MACE-MPA-0 (machine-learned potential) predicts that LaP3O8 (space group #8) has a lowest zone-center optical phonon frequency (negative if imaginary) of -523.7 1/cm. MS2 gives CuLaNCl (space group #160) a calculated min. direct gap of 2.398 eV.